According to r²SCAN on HSE06 geometries, the complex formed by O substituting for N and Si substituting for B in hexagonal BN (at the measured lattice, charge -1, spin 1/2, about C1 symmetry, nucleus: B with 3 N at 1.43 to 1.46 Å, 2.98 Å from the atom with the most spin) (remark: this charge is never the stable one) has a quadrupole coupling eQVzz/h of ¹¹B of 3.64 MHz and a net spin on the atom (in its Voronoi cell) of 0.048 electrons.